{"compound": "FeInO3", "space_group": "P6_3/mmc", "system": "(0001) in-plane biaxial strain of -1%", "method": "DFT-PBEsol", "perpendicular strain ε⊥ along the (0001) normal [%]": 0.900}
{"compound": "AlBi3O6", "space_group": "R3", "system": "(0001) in-plane biaxial strain of -3%", "method": "DFT-PBE", "perpendicular strain ε⊥ along the (0001) normal [%]": 4.591}